Q: What does LAK on r2SCAN geometries give for an O atom (bonded to 3 Ga and 1 Zn; to 2 Ga and 1 Zn without the defect; 3.24 Å from the defect) at an O vacancy (charge 0; the missing O was bonded to 2 Ga and 1 Zn; nearest metals Ga at 1.6 Å, Ga at 1.6 Å, Zn at 2.4 Å, Zn at 3.2 Å and Zn at 3.6 Å) in amorphous indium gallium zinc oxide with an atomic ratio of In:Ga:Zn = 1:1:2 (remark: such values missed their lab check; a learned potential made the glass)?
A: The quadrupole coupling C_Q of ¹⁷O is -2.39 MHz.